Calculated properties

[MACE-MPA-0 (machine-learned potential)] orthorhombic Cu2GeSe3 [Imm2], (010) surface, 17.5 Å film: surface formation energy = 0.3 J m-2
[hybrid DFT (HSE06)] L12 Pd3Fe(311) surface, 3.5 Å film (remark: doubtful: it includes the strain energy of another functional's geometry): surface formation energy = 1.6 J m-2
[r²SCAN+rVV10] MgCaGe(100) surface [P4/nmm], 13.1 Å film (remark: doubtful: it includes the strain energy of another functional's geometry): surface formation energy = 1.0 J m-2
[MACE-MPA-0 (machine-learned potential)] Ba2Au5Ga [I4mm], (100) surface, 16.3 Å film: surface formation energy = 0.6 J m-2
[r²SCAN+SOC] Ca3Ga2Ge4 [C2/m], (010) surface, 8.2 Å film (remark: doubtful: it includes the strain energy of another functional's geometry): surface formation energy = 0.9 J m-2
[DFT (PBEsol)] arsenopyrite-type RhSb2(001) surface, 6.0 Å film: surface formation energy = 0.8 J m-2
[PET-MAD-S 1.6 (machine-learned potential)] InSc3Mg(010) surface [Cmcm], 10.3 Å film: surface formation energy = 1.5 J m-2
[hybrid DFT (HSE06)] NiAgAl3 [R3m], (11-20) surface, 7.1 Å film (remark: doubtful: it includes the strain energy of another functional's geometry): surface formation energy = 1.1 J m-2
[HISS+SOC] AlZnIr2(110) surface [Fm-3m], 6.3 Å film (remark: doubtful: it includes the strain energy of another functional's geometry): surface formation energy = 2.5 J m-2
[BEEF-vdW] K2NaZnF6 [Fm-3m], (110) surface, 8.8 Å film (remark: doubtful: it includes the strain energy of another functional's geometry): surface formation energy = 0.5 J m-2
[EAM (force field)] Pd5Au [C2/m], (100) surface, 9.0 Å film: surface formation energy = 1.4 J m-2
[DFT (LDA)] AgTi2(101) surface [I4/mmm], 8.4 Å film (remark: doubtful: it includes the strain energy of another functional's geometry): surface formation energy = 2.3 J m-2
[r²SCAN+SOC] MgRhSb [F-43m], (110) surface, 10.9 Å film (remark: doubtful: it includes the strain energy of another functional's geometry): surface formation energy = 1.1 J m-2
[DFT (PBEsol)] Sn2Co2Ca(101) surface [I4/mmm], 7.8 Å film: surface formation energy = 1.3 J m-2
[DFT (PBEsol)] NiCuO2(100) surface [C2/m], 7.2 Å film: surface formation energy = 0.8 J m-2
[hybrid DFT (HSE06)] Zr3O2(10-11) surface [R-3c], 11.5 Å film (remark: doubtful: it includes the strain energy of another functional's geometry): surface formation energy = 1.8 J m-2
[DFT (PBEsol)] SnAg2Sc2S6(010) surface [C2/m], 5.6 Å film: surface formation energy = 1.0 J m-2
[HSEsol] Mg4NiAu2 [R-3m], (10-10) surface, 5.2 Å film (remark: doubtful: it includes the strain energy of another functional's geometry): surface formation energy = 1.2 J m-2
[DFT (r2SCAN)] Cs2UO4 [I4/mmm], (100) surface, 8.7 Å film: surface formation energy = 0.5 J m-2
[PET-OMat-S (machine-learned potential)] BiInNi3(11-20) surface [P-6m2], 8.5 Å film: surface formation energy = 0.7 J m-2
[DFT (PBEsol)] GaAuZr(110) surface [F-43m], 17.6 Å film: surface formation energy = 1.9 J m-2
[PET-OMat-S (machine-learned potential)] Cd2HgTe3 [Pmn21], (010) surface, 13.8 Å film: surface formation energy = 0.1 J m-2
[r²SCAN+rVV10] AuCsF6(11-20) surface [R-3m], 12.1 Å film: surface formation energy = 0.2 J m-2
[PET-OMat-S (machine-learned potential)] ZnPtSr(11-20) surface [P63/mmc], 4.3 Å film: surface formation energy = 0.7 J m-2